Calculated properties

spinel MnIn2O4(311) slab by r2SCAN+U (remark: may be polar) => surface energy per unit area 1.39 J m⁻²
Mg2BeN2 in R-3m, (11-20) surface by r²SCAN => surface energy per unit area 1.25 J m⁻²
Sc6Au5(001) slab in Immm by r²SCAN => surface energy per unit area 1.18 J m⁻²
CaFeCoB6(110) slab in Imm2 by r²SCAN => surface energy per unit area 2.13 J m⁻²
Cr3Tc2C4(10-12) slab in P63/mmc, spin polarization neglected by r²SCAN => surface energy per unit area 3.34 J m⁻²
ordered Pt3Ga0.5Al0.5(111) slab in Fm-3m by r²SCAN => surface energy per unit area 1.69 J m⁻²
ordered ZnTe0.5S0.5(010) slab in Pna21 by r²SCAN => surface energy per unit area 0.34 J m⁻²
ZnAu2SiTe4(103) slab in I-4 by r²SCAN => surface energy per unit area 0.25 J m⁻²
CoZnInGa(112) slab in P42nm, spin polarization neglected by r²SCAN => surface energy per unit area 1.29 J m⁻²
Y2Ge2O7(111) slab in C2/m by r2SCAN+rVV10 => surface energy per unit area 1.37 J m⁻²
Lu3BiMo2O12 in C2, (221) surface by r2SCAN+U => surface energy per unit area 0.83 J m⁻²
AgGaGeSiP4(101) slab in I-4 by r²SCAN (remark: may be polar) => surface energy per unit area 0.84 J m⁻²
Co5Pt in R-3m, (01-12) surface by r²SCAN => surface energy per unit area 2.24 J m⁻²
LiHg2Cd4Ga(112) slab in I4/mcm by r²SCAN => surface energy per unit area 0.43 J m⁻²
Ba4PtBi2 in I-42d, (001) surface by r2SCAN+rVV10 => surface energy per unit area 0.60 J m⁻²
K2Sn2Se3(321) slab in I213 by r²SCAN (remark: may be polar) => surface energy per unit area 0.27 J m⁻²
Cs2Ag3(001) slab in Immm by PBEsol => surface energy per unit area 0.12 J m⁻²
orthorhombic Sr2Si in Pnma, (100) surface by r²SCAN => surface energy per unit area 0.63 J m⁻²
Ra2TiSnO6(111) slab in Fm-3m by r²SCAN (remark: may be polar) => surface energy per unit area 1.87 J m⁻²
GeO2 in C2/m, (401) surface by r²SCAN => surface energy per unit area 1.11 J m⁻²
FeAl3N4(110) slab in P-43m by r²SCAN => surface energy per unit area 2.22 J m⁻²
Mn3Co4Ge(116) slab in I4/mmm by r²SCAN => surface energy per unit area 2.23 J m⁻²
AgGeAsSe3(001) slab in Cc by r²SCAN (remark: may be polar) => surface energy per unit area 0.21 J m⁻²
OsAlP(011) slab in Aea2 by r2SCAN+rVV10 (remark: may be polar) => surface energy per unit area 1.71 J m⁻²
LiZn2GaO4 in I-42m, (101) surface by r²SCAN => surface energy per unit area 1.32 J m⁻²
ordered In0.8Ga0.2N(010) slab in Cmc21 by r2SCAN+rVV10 => surface energy per unit area 1.68 J m⁻²
LiSr2AlBi2H2 in P-4m2, (101) surface by r²SCAN (remark: may be polar) => surface energy per unit area 0.60 J m⁻²
Ta3W4B2(041) slab in Cmmm by r²SCAN => surface energy per unit area 3.93 J m⁻²
KTlBaZn2Si2Te8(010) slab in P222 by r²SCAN => surface energy per unit area 0.22 J m⁻²
Pt3Hf3Re8Se12S16 in P-1, (102) surface by r2SCAN+rVV10 => surface energy per unit area 1.08 J m⁻²
CuIrTe2 in P-3m1, (01-11) surface by PBEsol => surface energy per unit area 0.63 J m⁻²
Mg2Au(111) slab in P4/nmm by r²SCAN => surface energy per unit area 0.72 J m⁻²